First-principles data

transition-state theory on r²SCAN+rVV10 run on low-density a-SiO₂, one Ar atom, at the migration bottleneck of one glass model, inside a ring with 8 Si and 8 O members, centred 2.74 Å from the nearest atom before gas insertion, tightest contact 2.90 Å from guest Ar to host O (remark: not checked against measurements; the glass is a bond-switching model; uncertain by an order of magnitude or more; a real film may be far more permeable) finished: log10 of that cell's dilute-gas permeability in mol/(m s Pa) at 25 °C = -14.2, log10 of that cell's dilute-gas permeability in mol/(m s Pa) at 200 °C = -14.0, log10 of that cell's dilute-gas permeability in mol/(m s Pa) at 400 °C = -13.9, log10 of that cell's dilute-gas permeability in mol/(m s Pa) at 900 °C = -13.8
B2GP-PLYP-D3(BJ)//ωB97X-D3(BJ) run on In(NH₂)₂⁻ formation by electron attachment to gas-phase InCl(NH₂)₂ with loss of a neutral chlorine atom (remark: not checked against measurements) finished: thermochemical reaction threshold ΔE(0 K) = 2.18 eV
r2SCAN meta-GGA run on a-InGaZnO (In:Ga:Zn = 1:1:4), O atom (bonded to 1 In and 3 Zn; 3.74 Å from the defect) at interstitial H (charge -1; as H on metal; nearest metals Zn at 1.7 Å, Zn at 1.8 Å, Zn at 2.2 Å, Zn at 2.7 Å and Zn at 2.9 Å) (remark: not checked against measurements; a learned potential made the glass; usually not the lowest form at this charge; without the cell's charged background, about 0.2 eV higher per unit of positive charge; with the core hole its sign may differ) finished: O 1s binding energy shift without final-state effects, relative to the O average in the defect-free film = 0.23 eV, O 1s binding energy shift in the initial-state approximation, relative to the same atom without the defect = 0.04 eV
r2SCAN meta-GGA run on a-InGaZnO (In:Ga:Zn = 1:2:1), H atom (neighbours Ga at 1.61 Å (which has 3 O); nearest O at 2.55 and 2.64 Å) at an O vacancy holding one H (charge 0; as H on metal; the missing O was bonded to 1 In and 2 Ga; nearest metals Ga at 1.9 Å, In at 2.6 Å, Ga at 2.7 Å, In at 3.0 Å and In at 3.6 Å) (remark: a learned potential made the glass; this form is never the stable one in HSE06) finished: s-orbital spin population in the atom's PAW sphere = 0.007 electrons
r2SCAN meta-GGA run on sulfur atom replacing nickel at the Σ3 [11̄0](111) symmetric tilt grain boundary in NiAl of CsCl type, one Ni atom replaced by solute per 0.57 nm² of GB, 1.2 Å from the boundary plane (remark: not checked against measurements) finished: segregation energy relative to a substitutional site in bulk NiAl (negative = favorable segregation) = -1.56 eV
DFT (PBEsol) run on β-Si₃N₄(0001) with 6.0 NH₂/nm² and 6.0 NH/nm², band of the antisymmetric C-H stretch of CH3 bonded to N (the 2nd highest in wavenumber of 3 such; one mode per cell) at the reacting site after the step N-H* + HfCp(NMe2)3 → N-Hf(C5H5)(NMe2)2* + HNMe2, slab model with a cell area of 1.5 nm² (remark: not checked against measurements; the product may have lower forms; rough, from few k-points) finished: sum of the two in-plane components of the infrared intensity per cell = 29 km/mol
optB86b-vdW on r²SCAN geometries run on NiSi in Pnma, No. 62, interstitial Mo (Moᵢ) diffusion, short axis b, intermediate axis a, long axis c (remark: not checked against measurements) finished: energy barrier for migration parallel to [010] = 3.02 eV, E_m in the (001) plane = 3.04 eV, upper bound on the migration barrier for three-dimensional diffusion = 3.33 eV, transition-state solution energy of Mo, highest saddle, vs. elemental bulk Mo = 5.02 eV, energy cost of the true interstitial over the most stable form, where it replaces a host atom on its site = 2.32 eV, migration barrier for purely interstitial diffusion, without occupying a host lattice site = 0.93 eV
r2SCAN meta-GGA run on an N dangling bond (backed by three Ga) near the interface of Si3N4 on the polar faces of GaN, 0.8 Å into the GaN from interface 2, the N face, (000-1), of GaN against Si3N4, total charge 0, reaction: N• + H2 → N-H + H (remark: one path at one site in one model; the released atom ends up bonded, not free; the reactants have a lower arrangement; not checked against measurements) finished: forward energy barrier = 0.23 eV
PBEsol on HSE06 geometries run on Si, Cdᵢ, charge +1, spin 1/2, about Td symmetry, nucleus: Si with 4 Si at 2.35 to 2.46 Å and 1 Cd at 2.80 Å, 2.8 Å from the atom with the most spin, mean of 6 alike (remark: this charge is never the stable one; probably depends on the cell's size; the isotropic part lacks core polarization) finished: isotropic HFCC of ²⁹Si = -19.1 MHz, b(²⁹Si) (A∥ = a + 2b) = 0.19 MHz
optB88-vdW//r²SCAN+rVV10 run on bare TiN(100), reaction [C5H7O2]* + Ru(dmbd)(CO)3 → [C5H7O2]Ru(dmbd)(CO)2* + CO (Ru(dmbd)(CO)3 = tricarbonyl(2,3-dimethylbutadiene)ruthenium) at a full inhibitor layer of acetylacetone (enol) (bound by Hacac → C5H7O2* + ½ H2; 3.4 per nm²), 1.78 nm² cell (remark: not checked against measurements; from a constrained structure, not a true saddle; its electronic state is in doubt) finished: barrier height measured from the adsorbed state = 5.47 eV
transition-state theory on rev-vdW-DF2//r²SCAN+rVV10 run on bare C54-phase TiSi₂(001), Hf(NO3)4 adsorbed, 1.57 nm² periodic slab model (remark: not checked against measurements; a lower, reacted state exists; a structure isn't fully relaxed; includes a rearrangement of the surface; its electronic state is in doubt; the slab has a lower form) finished: Arrhenius E_des for intact molecular desorption at 250 °C = 3.57 eV, log10 of the molecular desorption rate constant in s⁻¹ at 150 °C = -23.0, log10 of the molecular desorption rate constant in s⁻¹ at 250 °C = -14.8, log10 of the molecular desorption rate constant in s⁻¹ at 350 °C = -9.3, log10 of the molecular desorption rate constant in s⁻¹ at 450 °C = -5.4
r²SCAN+rVV10//rev-vdW-DF2 run on single adsorbed P atom on Si-terminated PtSi(011), cell axes ordered b < a < c (remark: the same calculation in rev-vdW-DF2 missed its lab check) finished: formation energy (reference species: PH₃(g), H₂(g)) = -0.16 eV
PBE0-D3(BJ)/SMD//B3LYP-D4 run on aqueous reaction with reactants H₂O₂ and Si(OH)(OSiH₃)₃ and products H₂O and Si(OOH)(OSiH₃)₃, 1 M undissociated species in pure water, implicit solvent only (remark: checked against only a few measurements) finished: change in Gibbs energy on reaction at 25 °C = 27.4 kJ/mol
PBE0-D3(BJ)//ωB97X-D3(BJ) run on gas-phase dissociative ionization e⁻ + BeMe → Be⁺ + CH3 + 2 e⁻ (remark: not checked against measurements) finished: thermochemical reaction threshold ΔE(0 K) = 11.35 eV
optB88-vdW//rev-vdW-DF2 run on Ta(CH₃O)₃(NH₂)* dissociation into Ta(CH₃O)₃* + NH₂* on the nitrogen-terminated (101̄1) surface of ε-TaN (remark: this method puts whole depositions too far uphill) finished: energy change of the surface reaction, each species adsorbed on its own = -0.27 eV
scalar-relativistic r²SCAN run on two-atom system of uncharged B and Cu in free space, lowest state identified, spin-unrestricted SCF finished: N↑ − N↓ at 0.1 Å separation = 2, N↑ − N↓ at 0.125 Å separation = 2, N↑ − N↓ at 0.15 Å separation = 2, N↑ − N↓ at 0.2 Å separation = 2, N↑ − N↓ at 0.25 Å separation = 2, N↑ − N↓ at 0.3 Å separation = 2